Simulation summary

Crystal; Symmetry; Case; Method; Remark; Result
MnFe2Pt2Ni; No. 123; -; revTPSS; not the ground state; "DOS near EF (about ±0.2 eV) 0.822 states/eV per atom; spin polarisation of the electronic states near the Fermi level -54.74 %; max. atomic spin moment ms 3.713 Bohr magnetons"
Mn5Ga2C3; R-3m; -; DFT-PBEsol; -; "DOS near EF (about ±0.2 eV) 0.618 states/eV per atom; spin polarisation of the electronic states near the Fermi level -20.79 %; max. atomic spin moment ms 2.016 Bohr magnetons"
Cu3Au-type TiIr3; -; at 2 GPa; DFT-r2SCAN; -; "DOS near EF (about ±0.2 eV) 0.650 states/eV per atom; mean Fermi velocity ⟨vF⟩ 4.924 10⁵ m/s"
FeCo3Zn4; No. 123; -; DFT-PBEsol; -; "DOS near EF (about ±0.2 eV) 1.353 states/eV per atom; spin polarisation of the electronic states near the Fermi level -76.90 %; max. atomic spin moment ms 2.366 Bohr magnetons"
Bi2AsSeCl; No. 119; -; WC; -; DOS near EF (about ±0.2 eV) 0.109 states/eV per atom
TiAl3-type Pd3In; No. 139; -; DFT-PBEsol; -; "DOS near EF (about ±0.2 eV) 0.440 states/eV per atom; mean Fermi velocity ⟨vF⟩ 5.942 10⁵ m/s; modulus of rigidity (Hill average) 53.00 GPa; Hill-averaged Young's modulus 144.3 GPa; elastic stiffness c11 225.6 GPa; elastic stiffness c12 129.6 GPa"
CaWMnP2; No. 119; -; MVS; -; "DOS near EF (about ±0.2 eV) 0.475 states/eV per atom; spin polarisation of the electronic states near the Fermi level -16.24 %; max. atomic spin moment ms 3.128 Bohr magnetons"
Mo2WRu4Co; No. 12; at 5 GPa; DFT-r2SCAN; -; DOS near EF (about ±0.2 eV) 0.807 states/eV per atom